Computed values

compound & space group & functional & result \\
\hline
tetragonal Cu$_{4}$ScTiZn$_{2}$ & P4/mmm, #123 & DFT (r2SCAN) & bandwidth of hyperbolic dispersion 0.00 eV; average interband dielectric loss factor ε″ over the 800–2500 nm band 35 \\
orthorhombic Ge$_{3}$NiPr & Cmmm, #65 & DFT (r2SCAN) & ratio of absorption cross-section to particle volume for a small sphere suspended in water at wavelengths of 400 to 700 nm 14 μm²/μm³; ratio of absorption cross-section to particle volume for a small sphere suspended in water at wavelengths of 700 to 1350 nm 4.5 μm²/μm³ \\
hexagonal PSn$_{3}$Y$_{5}$ & P6$_{3}$/mcm, #193 & DFT (r2SCAN) & average volume per atom 26.8 Å³ per atom \\
triclinic C$_{2}$H$_{6}$K$_{3}$O$_{8}$P & P$\bar{1}$, #2 & r²SCAN+rVV10 & formation enthalpy -1.54 eV per atom \\